First-principles data

monoclinic N6NbTaZn4 in No. 8 | GAM | electron effective mass m* 0.76 m_0
cubic AlAsO4 in No. 227 | mBJ | electron effective mass m* 0.43 m_0
monoclinic BaCaSe4Sr2 in No. 10 | PBEsol (remark: doubtful) | electron effective mass m* 0.38 m_0
monoclinic Cd2S3TeZn2 in No. 8 | r2SCAN | electron effective mass m* 0.15 m_0
tetragonal NOSrY in No. 123 | TM (remark: doubtful) | electron effective mass m* 0.24 m_0
MgHg2Te3 in Cmc21 | WC | electron effective mass m* 0.05 m_0
orthorhombic InN4ScY2 in No. 65 | r2SCAN | electron effective mass m* 0.31 m_0
rhombohedral CaMgTe2 in No. 166 | LDA | electron effective mass m* 0.35 m_0